First-principles data

According to DFT-r2SCAN, an O atom (bonded to 2 In and 1 Ga; 3.28 Å from the defect) at interstitial H (charge -1; as a hydroxyl; nearest metals In at 2.5 Å, Ga at 2.6 Å, In at 2.8 Å, In at 2.8 Å and Zn at 2.9 Å) in reduced-density amorphous InGaZnO$_{4}$ (ρ = 5.53 g cm⁻³) (remark: such values missed their lab check; a learned potential made the glass; it may ionize in a larger cell; metals trap two of the electrons, and in HSE06 such forms are almost never as stable as charge +1) has a ¹⁷O NMR quadrupolar coupling parameter C_Q of 5.71 MHz and an electric-field-gradient (EFG) asymmetry η of 0.50.